Calculated properties

Within DFT (PBEsol), Hf2Ti3N5 (space group #12) is found to have a mean density of states in a window of roughly ±0.2 eV centred on EF of 0.385 states/eV per atom. Within DFT (PBE), Hf2CN (space group #166) (+3% biaxial strain in the (11-20) plane) is found to have a mean density of states in a window of roughly ±0.2 eV centred on EF of 0.243 states/eV per atom, an average Fermi velocity of 8.492 10⁵ m/s, an energy difference ΔE with respect to the unstrained lattice of 34.72 meV atom⁻¹ and an average of the two in-plane principal stresses (tension taken as positive) of 14.89 GPa. LaPt2Ge2 (space group I4/mmm) (at 8 GPa) was studied in DFT (LDA), where its mean density of states in a window of roughly ±0.2 eV centred on EF equals 0.626 states/eV per atom. Within r2SCAN+rVV10, WSnS3Se (space group #156) (+2% biaxial strain in the (0001) plane) is found to have a mean density of states in a window of roughly ±0.2 eV centred on EF of 0.206 states/eV per atom.